Simulation summary

* orthorhombic Mo₂RhNi (space group Pmmm), (110) surface plane, t_film = 8.8 Å: HSE D(E) averaged from about 0.2 eV below to about 0.2 eV above EF 0.653 states/eV per atom